First-principles data

[HSE06 hybrid DFT] ordered In0.2Al0.8Sb [I-4] (remark: doubtful): CBM effective mass = 0.28 m_e
[MS-B86bl] VTa3N4 [P-6m2], Ta_V⁰, vs. pure elements, 32 atoms/cell: ΔEf = -0.14 eV
[DFT-LDA] Ni2IrLa(11-20) slab [R3m], film 4.2 angstroms in thickness: computed Eg = 0.00 eV
[DFT-LDA] UNi2Sn [Fm-3m], (110) surface, 6.8 Å film: computed Eg = 0.00 eV
[SevenNet-0+D3(BJ) (machine-learned potential)] In4Se3S [Imm2], neutral S-on-Se antisite (site 1 of 3), 32-atom cell, from the pure elements: ΔEf = -0.19 eV
[rMS-RPBEl] Rh2FeTi3 [P4/mmm] (remark: doubtful: it includes the strain energy of another functional's geometry): enthalpy of formation = -0.67 eV/atom
[HSE06 hybrid DFT] Sr2NaKBr6 [R3], V_Br⁰ (site 1 of 2), 30-atom simulation cell: computed widest band gap in the vicinity of the Fermi level = 4.016 eV, computed energy gap between occupied and unoccupied states = 0.616 eV, net spin magnetisation per cell = 1 Bohr magnetons, highest spin moment of any atom = 0.053 Bohr magnetons
[DFT-LDA] GaNb2C MAX phase [P6_3/mmc]: average DOS within approximately ±0.4 eV of the Fermi level = 0.414 states/eV per atom
[HSE06 hybrid DFT] Ni2Fe [Cmcm]: computed Eg = 0.00 eV
[HSE06 hybrid DFT] Mo2CuZnO8 [P-1] (remark: doubtful: the result may have an error that comes from the set-up or the analysis): energy at which optical absorption first reaches 10 per micrometre = 4.068 eV, optical reflectance for 589 nm light = 16.89 %, refractive index n (λ = 589 nm) = 2.395, refractive index n (λ = 193 nm) = 2.853, 193 nm extinction coefficient = 1.527
[HISS] InIrY2(110) slab [P4/mmm], film 9.7 angstroms in thickness: computed Eg = 0.00 eV
[HSEsol] Ti2HfN4 [Cmcm], He_i⁰, 42-atom simulation cell: average DOS within approximately ±0.4 eV of the Fermi level = 0.032 states/eV per atom